DFT results

At the PBEsol level, MgCdHF3 [Cmcm] (+1% biaxial strain in the (001) plane) shows a lattice parameter a of 6.996 angstrom, a b lattice parameter of 6.546 angstrom, a c lattice constant of 6.589 angstrom, a theoretical density of 4.286 g/cm³, a mean NN distance of 1.910 angstrom and a minimum first-shell distance around H of 1.788 angstrom.
At the PBEsol level, Sn$_{2}$InAu$_{2}$Sb [P$\bar{4}$m2, No. 115] shows a lattice parameter a of 4.703 angstrom, a c lattice constant of 6.688 angstrom, a theoretical density of 9.743 g/cm³ and a mean NN distance of 2.877 angstrom.
At the rev-vdW-DF2 level, PbGe2SnTe5 [P3m1] (+2% biaxial strain in the (0001) plane) shows a lattice parameter a of 4.359 angstrom, a c lattice constant of 16.77 angstrom, a theoretical density of 6.672 g/cm³, a mean NN distance of 2.988 angstrom, a minimum first-shell distance around Pb of 3.058 angstrom and a d$_{max}$ from Pb to its first coordination shell of 3.058 angstrom.
According to PBE, hexagonal molybdenum phosphide has a lattice parameter a of 3.241 angstrom, a c lattice constant of 3.195 angstrom, a theoretical density of 7.251 g/cm³, a mean NN distance of 2.460 angstrom, a minimum first-shell distance around Mo of 2.460 angstrom and a d$_{max}$ from Mo to its first coordination shell of 2.460 angstrom. Experiment gives it a = 3.23, c = 3.2 Å (WC type) and a density of 7.34 g/cm³ (hexagonal, 298 K).